Mg2RhP in P63/mmc, element: Rh by r2SCAN => average screening-induced shift of the rhodium 3d5/2 level 0.42 eV